compound & space group & method & remark & harmonic mean of the directional hole effective masses [m_e] \\
\hline
O4 Sn3 Zn1 & P4mm & r2SCAN+rVV10 & doubtful & 0.823 \\